Computed values

HfRu<sub>4</sub>Sn<sub>3</sub> (I4/mmm, No. 139)
functional: r2SCAN
PDOS(E<sub>F</sub>) of hafnium 5d orbitals per eV per atom of Hf: 0.11
PDOS(E<sub>F</sub>) of ruthenium 4d orbitals per eV per atom of Ru: 0.31
PDOS(E<sub>F</sub>) of tin 5s orbitals per eV per atom of Sn: 0.033
PDOS(E<sub>F</sub>) of tin 5p orbitals per eV per atom of Sn: 0.047

BaCuAl<sub>2</sub> (R3m, No. 160)
functional: r2SCAN
elastic constant C<sub>11</sub>: 113 GPa
elastic constant C<sub>12</sub>: 31.6 GPa
elastic constant C<sub>13</sub>: 22.5 GPa
elastic constant C<sub>33</sub>: 75.9 GPa
elastic constant C<sub>44</sub>: 18.3 GPa
elastic constant C<sub>14</sub>: 1.8 GPa

Heusler Fe<sub>2</sub>TiGa
functional: r2SCAN
ε<sub>1</sub> at 633 nm: 0.78
absorptive part ε<sub>2</sub> of the complex permittivity for 633 nm light: 25

Pd<sub>4</sub>Bi<sub>3</sub> (I4/mmm, No. 139)
functional: r2SCAN
ε<sub>1</sub> at 633 nm: -12
absorptive part ε<sub>2</sub> of the complex permittivity for 633 nm light: 21

Zr<sub>2</sub>RhIr (Cmcm, No. 63)
functional: r2SCAN
calculated electronic band gap E<sub>g</sub> with SOC included: 0.00 eV

Zn3P2 (Ia-3)
functional: r2SCAN
⟨V<sub>Bader</sub>⟩(Zn): 14.2 Å^3
⟨V<sub>Bader</sub>⟩(P): 24.3 Å^3

C<sub>9</sub>H<sub>14</sub>Br<sub>2</sub>N<sub>4</sub> (P2<sub>1</sub>/m, No. 11)
functional: r2SCAN+rVV10
calculated smallest valence-to-conduction band separation at the same k-point: 3.44 eV

Cr2TiTe4 (C2/m)
functional: r2SCAN+rVV10
number of 5p electrons per tellurium atom in filled states: 4.5
E<sub>F</sub>-referenced center of mass of the occupied Te 5p partial DOS: -3.35 eV